Relaxed structures from a DFT study of Si2H6 adsorbed on amorphous HfO2 with 6.7 F per nm²

They can include metastable forms and reference structures, such as a clean host or a free molecule. Learned potentials proposed many of the starting structures, and made any amorphous part.

A slab (F8H12Hf28O55Si2), relaxed in r2SCAN+rVV10 with the first 49 atoms held:
105
Lattice="11.0452 0 0 -0.3012 10.8186 0 0 0 34" pbc="T T F"
H 3.936 6.808 5
O 4.146 7.473 5.655
H 0.503 1.544 6.021
H 2.618 3.776 6.006
O 1.034 0.885 6.479
O 1.971 3.436 6.627
H 6.892 8.544 6.691
O 1.544 9.102 6.869
O 9.528 8.735 7.066
Hf 3.057 7.979 7.209
H 4.377 10.627 7.22
O 2.018 6.307 7.3
O 4.565 9.685 7.311
O 6.901 8.257 7.61
Hf -0.088 9.996 7.559
O 10.165 4.413 7.75
Hf 2.333 1.742 7.914
O 4.261 1.958 7.916
Hf 1.026 4.792 7.981
H 6.879 6.044 7.958
O 9.872 0.572 8.287
O 6.962 5.309 8.578
O 7.571 2.533 8.751
Hf 8.725 8.243 8.782
O 1.72 0.124 8.932
Hf 5.617 9.168 9.042
O 1.548 3.061 9.13
Hf 8.717 4.309 9.109
O 3.958 7.954 9.117
Hf 5.618 2.347 9.356
O 9.403 6.454 9.389
O 10.53 9.066 9.431
O 5.564 0.263 9.567
Hf 8.797 1.012 9.78
O 7.66 9.826 9.836
O 0.983 5.385 9.872
O 5.046 4.194 9.951
O 6.887 7.56 9.973
O 9.74 2.813 10.215
Hf 6.206 5.764 10.69
O 1.466 8.172 10.661
Hf 0.733 10.249 10.7
Hf -0.152 6.857 10.828
Hf 0.517 3.438 10.92
O 7.726 4.499 10.956
O 4.279 2.079 11.061
O 6.846 1.814 11.203
Hf 3.387 7.977 11.179
O 5.192 9.052 11.168
O 9.958 0.181 11.258
O 0.981 1.501 11.354
O 4.182 6.146 11.362
Hf 5.154 0.314 11.646
O 10.297 5.042 11.613
O 2.776 10.194 11.578
Hf 7.389 8.712 11.742
Hf 4.036 3.959 11.813
O 9.408 8.121 11.816
O 2.049 4.099 12.19
O 6.867 6.841 12.384
O 6.697 10.461 12.523
Hf 7.391 3.176 12.612
O 5.777 4.393 12.653
O 0.422 9.899 12.73
O 0.403 6.855 12.931
Hf 10.738 1.066 12.992
O 2.969 8.099 13.235
O 8.804 1.775 13.3
O -0.043 3.147 13.258
O 4.433 0.158 13.544
O 3.802 2.749 13.55
Hf 10.298 5.128 13.598
O 8.306 4.742 13.759
Hf 10.132 8.615 13.766
Hf 2.228 10.12 13.756
O 7.874 8.669 13.918
O 1.535 1.189 14.034
O 6.45 1.919 14.078
Hf 1.921 3.309 14.131
Hf 7.808 0.22 14.199
Hf 7.498 6.616 14.241
O 9.533 10.512 14.344
O 3.302 5.199 14.378
Hf 1.898 6.864 14.4
O 9.491 6.823 14.622
F 5.467 7.145 14.71
Hf 4.636 1.617 14.929
O 0.844 5.027 14.85
O 0.949 8.618 14.867
F 3.341 0.012 15.635
F 6.084 10.758 15.627
F 5.235 3.62 15.709
Hf 4.629 5.562 15.765
F 2.884 2.665 15.875
F 6.781 5.667 15.958
F 3.165 7.093 16.056
H 8.658 1.2 16.213
H 8.162 3.553 16.217
Si 8.179 2.341 17.06
H 5.006 1.525 17.167
F 4.265 5.312 17.615
Si 6.145 1.816 18.095
H 9.204 2.469 18.127
H 6.307 0.584 18.9
H 5.695 2.947 18.936

A slab (F8H12Hf28O55Si2), relaxed in r2SCAN+rVV10 with the first 49 atoms held:
105
Lattice="11.0452 0 0 -0.3012 10.8186 0 0 0 34" pbc="T T F"
H 3.936 6.808 5
O 4.146 7.473 5.655
H 0.503 1.544 6.021
H 2.618 3.776 6.006
O 1.034 0.885 6.479
O 1.971 3.436 6.627
H 6.892 8.544 6.691
O 1.544 9.102 6.869
O 9.528 8.735 7.066
Hf 3.057 7.979 7.209
H 4.377 10.627 7.22
O 2.018 6.307 7.3
O 4.565 9.685 7.311
O 6.901 8.257 7.61
Hf -0.088 9.996 7.559
O 10.165 4.413 7.75
Hf 2.333 1.742 7.914
O 4.261 1.958 7.916
Hf 1.026 4.792 7.981
H 6.879 6.044 7.958
O 9.872 0.572 8.287
O 6.962 5.309 8.578
O 7.571 2.533 8.751
Hf 8.725 8.243 8.782
O 1.72 0.124 8.932
Hf 5.617 9.168 9.042
O 1.548 3.061 9.13
Hf 8.717 4.309 9.109
O 3.958 7.954 9.117
Hf 5.618 2.347 9.356
O 9.403 6.454 9.389
O 10.53 9.066 9.431
O 5.564 0.263 9.567
Hf 8.797 1.012 9.78
O 7.66 9.826 9.836
O 0.983 5.385 9.872
O 5.046 4.194 9.951
O 6.887 7.56 9.973
O 9.74 2.813 10.215
Hf 6.206 5.764 10.69
O 1.466 8.172 10.661
Hf 0.733 10.249 10.7
Hf -0.152 6.857 10.828
Hf 0.517 3.438 10.92
O 7.726 4.499 10.956
O 4.279 2.079 11.061
O 6.846 1.814 11.203
Hf 3.387 7.977 11.179
O 5.192 9.052 11.168
O 9.948 0.182 11.262
O 0.979 1.493 11.349
O 4.183 6.146 11.361
Hf 5.169 0.324 11.65
O 10.294 5.044 11.608
O 2.765 10.187 11.581
Hf 4.038 3.959 11.817
O 9.402 8.119 11.825
Hf 7.387 8.711 11.753
O 2.054 4.097 12.187
O 6.862 6.839 12.39
O 6.7 10.459 12.545
Hf 7.391 3.184 12.605
O 5.778 4.403 12.658
O 0.406 9.888 12.731
O 0.402 6.851 12.934
Hf 10.732 1.061 12.988
O -0.039 3.142 13.224
O 2.975 8.084 13.235
O 8.796 1.776 13.31
O 4.427 0.133 13.538
O 3.799 2.731 13.544
Hf 10.303 5.124 13.593
Hf 2.223 10.103 13.745
O 8.317 4.729 13.754
Hf 10.118 8.607 13.776
O 7.867 8.656 13.936
O 1.532 1.17 14.025
O 6.415 1.926 13.998
Hf 1.917 3.291 14.124
Hf 7.783 0.265 14.218
Hf 7.493 6.594 14.245
O 3.316 5.159 14.383
Hf 1.911 6.847 14.402
O 9.516 10.52 14.354
O 9.488 6.809 14.623
O 0.853 5.013 14.84
F 5.48 7.112 14.774
Hf 4.631 1.594 14.92
O 0.954 8.602 14.866
F 3.343 0.002 15.637
F 6.298 0.131 15.673
H 10.554 2.328 15.833
F 5.209 3.504 15.806
Hf 4.639 5.486 15.782
F 2.862 2.621 15.87
F 6.78 5.541 15.911
F 3.175 7.049 16.052
H 8.414 1.363 16.224
Si 9.753 1.612 16.86
H 9.695 9.276 16.978
H 0.811 10.398 17.128
F 4.231 5.285 17.622
Si 10.443 10.424 17.559
H 9.462 2.56 17.963
H 10.35 10.339 19.037

A slab (F8H12Hf28O55Si2), relaxed in r2SCAN+rVV10 with the first 49 atoms held:
105
Lattice="11.0452 0 0 -0.3012 10.8186 0 0 0 34" pbc="T T F"
H 3.936 6.808 5
O 4.146 7.473 5.655
H 0.503 1.544 6.021
H 2.618 3.776 6.006
O 1.034 0.885 6.479
O 1.971 3.436 6.627
H 6.892 8.544 6.691
O 1.544 9.102 6.869
O 9.528 8.735 7.066
Hf 3.057 7.979 7.209
H 4.377 10.627 7.22
O 2.018 6.307 7.3
O 4.565 9.685 7.311
O 6.901 8.257 7.61
Hf -0.088 9.996 7.559
O 10.165 4.413 7.75
Hf 2.333 1.742 7.914
O 4.261 1.958 7.916
Hf 1.026 4.792 7.981
H 6.879 6.044 7.958
O 9.872 0.572 8.287
O 6.962 5.309 8.578
O 7.571 2.533 8.751
Hf 8.725 8.243 8.782
O 1.72 0.124 8.932
Hf 5.617 9.168 9.042
O 1.548 3.061 9.13
Hf 8.717 4.309 9.109
O 3.958 7.954 9.117
Hf 5.618 2.347 9.356
O 9.403 6.454 9.389
O 10.53 9.066 9.431
O 5.564 0.263 9.567
Hf 8.797 1.012 9.78
O 7.66 9.826 9.836
O 0.983 5.385 9.872
O 5.046 4.194 9.951
O 6.887 7.56 9.973
O 9.74 2.813 10.215
Hf 6.206 5.764 10.69
O 1.466 8.172 10.661
Hf 0.733 10.249 10.7
Hf -0.152 6.857 10.828
Hf 0.517 3.438 10.92
O 7.726 4.499 10.956
O 4.279 2.079 11.061
O 6.846 1.814 11.203
Hf 3.387 7.977 11.179
O 5.192 9.052 11.168
O 9.948 0.182 11.262
O 0.979 1.493 11.35
O 4.183 6.146 11.361
Hf 5.169 0.324 11.65
O 10.294 5.044 11.608
O 2.765 10.187 11.581
Hf 4.038 3.959 11.817
O 9.402 8.119 11.825
Hf 7.387 8.711 11.753
O 2.054 4.097 12.187
O 6.862 6.84 12.391
O 6.7 10.459 12.545
Hf 7.391 3.184 12.605
O 5.778 4.403 12.658
O 0.406 9.888 12.731
O 0.402 6.851 12.934
Hf 10.732 1.061 12.988
O -0.039 3.142 13.224
O 2.975 8.084 13.235
O 8.796 1.776 13.312
O 4.427 0.132 13.538
O 3.798 2.731 13.543
Hf 10.303 5.124 13.593
Hf 2.222 10.103 13.746
O 8.316 4.729 13.754
Hf 10.119 8.607 13.777
O 7.867 8.657 13.936
O 1.532 1.17 14.026
O 6.415 1.926 13.998
Hf 1.917 3.291 14.124
Hf 7.783 0.264 14.218
Hf 7.492 6.595 14.245
O 3.316 5.159 14.382
Hf 1.911 6.847 14.401
O 9.517 10.52 14.355
O 9.487 6.809 14.623
O 0.852 5.013 14.84
F 5.479 7.111 14.774
Hf 4.631 1.594 14.92
O 0.955 8.601 14.865
F 3.342 0.003 15.637
F 6.299 0.13 15.673
H 10.555 2.329 15.833
F 5.21 3.504 15.805
Hf 4.639 5.485 15.782
F 2.864 2.622 15.87
F 6.78 5.542 15.911
F 3.175 7.049 16.052
H 8.417 1.359 16.227
Si 9.759 1.607 16.86
H 9.711 9.27 16.981
H 0.824 10.398 17.125
F 4.228 5.282 17.621
Si 10.456 10.421 17.557
H 9.468 2.55 17.968
H 10.367 10.339 19.036
